Computed values

Q: What does binary-encounter-Bethe (BEB) theory on G0W0 levels//ωB97X-D3(BJ) give for gaseous V(O)Et3 (name: triethyloxovanadium) (remark: not checked against measurements)?
A: The total electron-impact ionization cross section at 70 eV is 24.0 Å², the total electron-impact ionization cross section at 100 eV is 23.5 Å², the total electron-impact ionization cross section at 200 eV is 18.9 Å², the total electron-impact ionization cross section at 500 eV is 11.2 Å² and the total electron-impact ionization cross section at 1000 eV is 6.79 Å².

Task: estimate the r²SCAN+rVV10 on rev-vdW-DF2 geometries result for an ordered monolayer of the carboxylic acid C12H25NO2 (R-COOH → RCOO* + ½ H2, R = 11-aminoundecyl) on bare Rh(111) surface (areal density 4.6 nm⁻², 2-molecule supercell) (remark: this kind of calculation missed its lab check; such changes were mostly too negative).
Answer: change in work function on coating -2.27 eV